Within PET-OMAD-S+D3(BJ) (machine-learned potential), RbMg4As3 [P4/mmm, #123] is found to have a B0 of 32 GPa.
BeSnPSb [Cc] was studied in DFT-r2SCAN, where its B0 equals 64 GPa.
FePt6Cu [P4/mmm, #123] was studied in EAM (force field), where its B0 equals 269 GPa.
Within MACE-MPA-0 (machine-learned potential), Pb3Sn2HgTe6 [C2/m, #12] is found to have a B0 of 36 GPa.
TaMoCr2C2 [Pm, #6] was studied in DFT-PBEsol, where its B0 equals 291 GPa.
Within MACE-MPA-0 (machine-learned potential), Nb4Cu [Fmmm, #69] is found to have a B0 of 161 GPa.
CrPd2Au6 [C2/m, #12] was studied in MACE-MPA-0 (machine-learned potential), where its B0 equals 140 GPa.
PdZnIn4 [P4/mmm] was studied in PET-OMat-S (machine-learned potential), where its B0 equals 46 GPa.
Within EAM (force field), TiTaAl [P63/mmc] is found to have a B0 of 113 GPa.
HfTe5 [Cmcm, #63] (lattice fixed to that of CrTe5) was studied in r2SCAN+rVV10, where its B0 equals 36 GPa.
YHfGe [I4/mmm, #139] was studied in PET-MAD-S 1.6 (machine-learned potential), where its B0 equals 79 GPa.
Within DFT-PBEsol, KIrTe2 [P-3m1, #164] is found to have a B0 of 50 GPa.
NaGaGeSe4 [I-4] was studied in MACE-MPA-0 (machine-learned potential), where its B0 equals 21 GPa.
Within PET-OMat-S (machine-learned potential), Mg2Hg2S3Se [R3m, #160] is found to have a B0 of 49 GPa.
Rb2UF6 [P-62m, #189] was studied in SevenNet-0 (machine-learned potential), where its B0 equals 43 GPa.
Within DFT (LDA), CsBi2 [Fd-3m, #227] (lattice fixed to that of RbBi2) is found to have a B0 of 42 GPa.
BeCdZn2TeSe3 [Pm, #6] was studied in SevenNet-0 (machine-learned potential), where its B0 equals 53 GPa.
Within DFT-PBEsol, Ba3Sr3SnPb2Ge3 [C2, #5] is found to have a B0 of 34 GPa.
Within DFT-PBEsol, NbAlCo [P63/mmc, #194] is found to have a B0 of 191 GPa.
RbPtO6I [P312, #149] (lattice fixed to that of KPtO6I) was studied in MACE-MPA-0 (machine-learned potential), where its B0 equals 58 GPa.
YCoC [P42/mmc] was studied in PET-OMat-S (machine-learned potential), where its B0 equals 144 GPa.
Co2Ag2Ru [I4mm, #107] was studied in PET-OMat-S (machine-learned potential), where its B0 equals 141 GPa.
PdCu2Sn4 [C2/m, #12] was studied in DFT-PBEsol, where its B0 equals 92 GPa.
BaZnAlGa2 [Imm2, #44] was studied in PET-OMAD-S (machine-learned potential), where its B0 equals 51 GPa.